Q: What does HSE06 give for a Cu substitutional on Si in 4H-SiC in P6$_{3}$mc (4H polytype, neutral defect on the hexagonal Si site with 3 unpaired electrons) (remark: from a small supercell, whose images affect the defect strongly)?
A: The distance from Cu to C (the 3 nearest C) is 2.00 Å, the stretching force constant between Cu and C (the 3 nearest C) is 4.2 eV/Å², the distance from Cu to C (the 4th nearest C) is 2.01 Å and the stretching force constant between Cu and C (the 4th nearest C) is 3.7 eV/Å².